DFT results

Within DFT (r2SCAN), the Hf-In compound Hf2In5 in P4/mbm, no. 127 is found to have a V/N of 23.2 Å³/atom. A neutral La-site vacancy (next to 2 Pt, 1 Rh and 3 Te) in lanthanum rhodium platinum telluride (La4RhPtTe2) in P2/m, no. 10 (32-atom supercell, referenced to the pure elements) was studied in hybrid DFT (HSE06) (remark: doubtful: it includes the strain energy of another functional's geometry), where its defect formation energy equals 3.62 eV.